monoclinic β-Ga2O3 (C2/m) with 8.33% of the Ga atoms replaced by Zr (3.2×10²¹ cm⁻³), periodic neutral impurity centers, 6 O in the first coordination shell, pristine r2SCAN lattice vectors, non-SOC calculation by r2SCAN (remark: the same calculation in HSE06 missed its lab check; the mass is rough, as the band is strongly mixed) => m*_opt (electrons) 0.747 m_0, bare free-carrier plasmon energy 2.42 eV
Ta-doped InGaZnO4 (R3m, 6.25% of In sites, 7.7×10²⁰ cm⁻³), Ga/Zn layer-ordered crystal, periodic neutral dopants, pristine r2SCAN cell, no SOC by LAK on r²SCAN geometries (remark: the same calculation in HSE06 missed its lab check) => m*_opt (electrons) 0.532 m_0, bare free-carrier plasmon energy 1.99 eV
Bi-substituted Ge (Fd-3m, dopant site fraction 3.12%, dopant density 1.4×10²¹ cm⁻³), periodic arrangement of neutral dopant atoms, undoped bulk r2SCAN cell dimensions, without spin-orbit coupling, E_CBM evaluated at L by TASK on r²SCAN geometries (remark: the same calculation in HSE06 missed its lab check; the sampled k-points may miss some valleys) => m*_opt (electrons) 0.195 m_0, bare free-carrier plasmon energy 3.11 eV
Sb-doped InGaZnO4 (R3m, 6.25% of Zn sites, 7.7×10²⁰ cm⁻³), host crystal with unmixed Ga and Zn layers at its undoped r2SCAN lattice constants, regularly spaced neutral dopants on sites with mirror symmetry only, without spin-orbit effects by LAK on r²SCAN geometries (remark: the same calculation in HSE06 missed its lab check) => m*_opt (electrons) 0.452 m_0, bare free-carrier plasmon energy 1.53 eV
Ge (Fd-3m) with As on 3.12% of the Ge sites (1.4×10²¹ cm⁻³), periodic array of neutral dopants, at the undoped r2SCAN lattice, no spin-orbit coupling, conduction band edge taken at L by TASK on r²SCAN geometries (remark: the same calculation in HSE06 missed its lab check; the sampled k-points may miss some valleys) => m*_opt (electrons) 0.197 m_0, bare free-carrier plasmon energy 3.09 eV
Re-doped 2H-MoSe2 (P63/mmc, 12.5% of Mo sites substituted, 2.0×10²¹ cm⁻³), bulk layered material, ordered neutral dopants, lattice constants fixed at pristine r2SCAN+rVV10 values, SOC neglected by TASK on r²SCAN+rVV10 geometries (remark: the same calculation in HSE06 missed its lab check; the band is ill-defined at some k-points; the sampled k-points may miss some valleys) => m*_opt (electrons) 0.867 m_0, bare free-carrier plasmon energy 1.79 eV
InGaZnO4 (R3m) with Ti on 11.1% of the Zn sites (1.4×10²¹ cm⁻³), crystal with Ga and Zn in separate layers, periodic array of neutral dopants, at the undoped r2SCAN lattice, no spin-orbit coupling by HSE06 on r²SCAN geometries (remark: this method missed its lab check) => m*_opt (electrons) 0.452 m_0, bare free-carrier plasmon energy 2.04 eV
SiGe (F-43m) with Bi replacing 0.926% of the Si atoms (2.2×10²⁰ cm⁻³), chemically ordered alloy, periodic neutral impurities, r2SCAN lattice of the undoped host, spin-orbit coupling neglected by r2SCAN (remark: the same calculation in HSE06 missed its lab check) => m*_opt (electrons) 0.332 m_0, bare free-carrier plasmon energy 0.949 eV
P-substituted Ge (Fd-3m, dopant site fraction 3.12%, dopant density 1.4×10²¹ cm⁻³), periodic arrangement of neutral dopant atoms, undoped bulk r2SCAN cell dimensions, without spin-orbit coupling, E_CBM evaluated at L by LAK on r²SCAN geometries (remark: the same calculation in HSE06 missed its lab check; the sampled k-points may miss some valleys) => m*_opt (electrons) 0.220 m_0, bare free-carrier plasmon energy 2.93 eV
As-doped 3C-SiC (F-43m) with 6.25% of the C sites substituted (3.0×10²¹ cm⁻³), neutral dopants in a periodic supercell, undoped r2SCAN lattice parameters, without SOC by LAK on r²SCAN geometries (remark: the same calculation in HSE06 missed its lab check) => m*_opt (electrons) 0.401 m_0, bare free-carrier plasmon energy 3.22 eV
Bi-doped 3C-SiC (F-43m) with 3.12% of the C sites substituted (1.5×10²¹ cm⁻³), neutral dopants in a periodic supercell, undoped r2SCAN lattice parameters, without SOC by LAK on r²SCAN geometries (remark: the same calculation in HSE06 missed its lab check; the mass is rough, as the band is strongly mixed) => m*_opt (electrons) 0.361 m_0, bare free-carrier plasmon energy 2.40 eV
3C-SiC (F-43m) with Sb on 6.25% of the C sites (3.0×10²¹ cm⁻³), periodic array of neutral dopants, at the undoped r2SCAN lattice, no spin-orbit coupling by TASK on r²SCAN geometries (remark: the same calculation in HSE06 missed its lab check; the mass is rough, as the band is strongly mixed) => m*_opt (electrons) 0.375 m_0, bare free-carrier plasmon energy 3.33 eV